With r²SCAN+rVV10, we obtain for K3Dy2BiTe6 (C2/m, No. 12) a formation energy of -1.3 eV per atom.
With r2SCAN meta-GGA, we obtain for LaPu2H8 (Immm, No. 71) a formation energy of -0.6 eV per atom.
Calculations on LiYBr4 (P2/m) with r²SCAN+rVV10 yield a formation energy of -2.0 eV per atom.
Calculations on Ag5Au6In (Immm, No. 71) with r2SCAN meta-GGA yield a formation energy of -0.1 eV per atom.
Calculations on YPdF6 (P-1, No. 2) with r2SCAN meta-GGA yield a formation energy of -2.9 eV per atom.
Calculations on CoAl2Cl8 (C2/c, No. 15) with r²SCAN+U+rVV10 yield a formation energy of -1.5 eV per atom.
With r²SCAN+rVV10, we obtain for C19H20INO3 (P1, No. 1) a formation energy of -0.2 eV per atom.
Calculations on SrScIn (P6_3/mmc, No. 194) with r2SCAN meta-GGA yield a formation energy of -0.3 eV per atom.
With r²SCAN+rVV10, we obtain for Er4I5 (C2/m) a formation energy of -1.1 eV per atom.
With r²SCAN+U, we obtain for NiScGaO4 (Imma, No. 74) a formation energy of -2.5 eV per atom.
Calculations on MgTi2MnIr2Ga2 (P-4m2) with r2SCAN meta-GGA yield a formation energy of -0.6 eV per atom.
With r²SCAN+U, we obtain for LiPu4F10 (P-1) a formation energy of -3.7 eV per atom.
Calculations on Mg3Mo2O8(SeO3) (P-1) with r2SCAN meta-GGA yield a formation energy of -2.3 eV per atom.
Calculations on Ca3NiCu8 (R-3m, No. 166) with r2SCAN meta-GGA yield a formation energy of -0.1 eV per atom.
Calculations on TaCrB4 (Immm, No. 71) with r2SCAN meta-GGA yield a formation energy of -0.5 eV per atom.
With r2SCAN meta-GGA, we obtain for Pd3Cu4Au2 (C2/m, No. 12) a formation energy of -0.1 eV per atom.